Computed values

Q: What does r2SCAN give for the vacancy-fluorine pair (VSi–FC) in 4H-silicon carbide in P63mc, hexagonal (polytype 4H, defect charge -3, positions: Si (4-fold C coordination, 1.88-1.89 Å) and C (4-fold Si coordination, 1.88-1.90 Å)) (remark: such values missed their lab check; the frozen core may make Si's shifts 10 to 20% too large)?
A: The initial-state Si 2p binding-energy shift from the perfect crystal (one atom 2.4 Å from the defect's centre) is -0.39 eV, the initial-state Si 2p binding-energy shift from the perfect crystal (one atom 2.6 Å from the defect's centre) is -0.78 eV, the initial-state Si 2p binding-energy shift from the perfect crystal (one atom 2.7 Å from the defect's centre) is -0.93 eV, the initial-state Si 2p binding-energy shift from the perfect crystal (one atom 2.8 Å from the defect's centre) is -1.52 eV, the initial-state Si 2p binding-energy shift from the perfect crystal (one atom 2.9 Å from the defect's centre) is -1.44 eV and the initial-state Si 2p binding-energy shift from the perfect crystal (one atom 3.1 Å from the defect's centre, the lower in value of 2 sorts there) is -1.59 eV.